Task: estimate the r2SCAN+rVV10 result for rhombohedral TlBiS₂(011̄2) covered by TaN(101̄0) (P6̄2m).
Answer: minimum distance across the interface d_min 2.38 Å

Task: estimate the r2SCAN meta-GGA result for BaCa2LaNi (P4/mmm).
Answer: resistivity × MFP, worst axis 42.5 ×10⁻¹⁶ Ω m²

Q: What does r2SCAN shifted to the HSE06 gap give for Ba2SrReO6 (R-3)?
A: The index of refraction n for 589 nm light is 0.25.

Task: estimate the r2SCAN meta-GGA result for tetragonal RuNiSrAs₂ (I4̄m2, No. 119).
Answer: T_Curie 64 K, magnetic ordering temperature in the mean-field approximation 92 K and TCW 92 K

Q: What does r2SCAN meta-GGA give for tetragonal Ni₁₄TaSi (P4/mmm, No. 123)?
A: The spin polarization at the Fermi level is -58 %.

Task: estimate the r2SCAN + SOC result for monoclinic yttrium diselenide (P2₁/c, No. 14) (remark: The undoped crystal's own electrons and holes change the coefficient by 10 μV/K or more up to 10¹⁹ per cm³ at 600 K and up to 10¹⁹ at 900 K, and the second set's often at heavier doping and lower temperature too. Those values hang on the gap, and on giving electrons and holes the same relaxation time. r2SCAN usually makes a gap too narrow. HSE06 gives these bands a gap of 0.54 eV).
Answer: intrinsic Seebeck coefficient along the least conductive principal axis at 600 K -352 μV/K and intrinsic Seebeck coefficient along the least conductive principal axis at 900 K -288 μV/K

Task: estimate the r2SCAN+U result for KIn2WF8 (C2/m).
Answer: avg. Bader charge (K) 0.90 e, avg. Bader charge (In) 1.23 e, avg. Bader charge (W) 2.73 e and avg. Bader charge (F) -0.76 e

Task: estimate the r2SCAN + SOC result for CoNiRh2 (P4/mmm).
Answer: rhodium orbital moment m_orb for S ∥ c 0.061 μ_B, orbital moment per Ni atom (M ∥ a) 0.054 μ_B and orbital moment per Rh atom (M ∥ a) 0.072 μ_B

Q: What does r2SCAN meta-GGA give for tetragonal Ga₇IrCa₂ (P4̄m2, No. 115)?
A: The electric field gradient (EFG) Vzz at iridium nuclei is -20.4 ×10²¹ V/m² and the EFG asymmetry (Ir) is 0.00.

Task: estimate the r2SCAN+rVV10 with HSE06 band edges result for a tetragonal ZnGeP₂(101)/tetragonal CuAlS₂(101) stack, fit 2 (remark: this method missed its lab check).
Answer: VBO (film − the substrate) 0.82 eV and CBO (film − the substrate) -0.45 eV

Q: What does r2SCAN meta-GGA give for monoclinic MgAgP₂O₇ (C2, No. 5)?
A: The 1D u_rms(Ag) at 298 K is 0.097 Å, the 1D u_rms(Mg) at 298 K is 0.081 Å, the 1D u_rms(P) at 298 K is 0.066 Å and the 1D u_rms(O) at 298 K is 0.093 Å.

Q: What does HSE06 + SOC give for the AlₓGa₁₋ₓN (x = 0.5625)/InₓAl₁₋ₓN (x = 0.3125) interface grown on GaN(0001) (remark: this method failed a lab check: barrier for holes)?
A: The VBO (first layer − the second layer) is -0.130 eV.

Task: estimate the r2SCAN with hybrid band edges result for an a-Ba₀.₈Ta₀.₂O₁.₃ gate dielectric on GaN (remark: a learned potential made the glass; this method missed its lab check).
Answer: VBO (semiconductor − the insulator) 0.094 eV

Task: estimate the G0W0 from r2SCAN, plus r2SCAN's shift by spin-orbit coupling result for monoclinic strontium chromate(VI) (P2₁/c, No. 14) (structure from r2SCAN relaxation).
Answer: theoretical minimum direct band gap 5.10 eV

Q: What does r2SCAN+rVV10 give for I-42d CuGaS2(110) on R3m GeTe(11-20)?
A: The interfacial work of separation is 0.46 J/m2.

Task: estimate the r2SCAN+rVV10 shifted to the HSE06 gap result for KFePuS3 (P21/m).
Answer: linear absorption coefficient (direct transitions, 589 nm) 14 per μm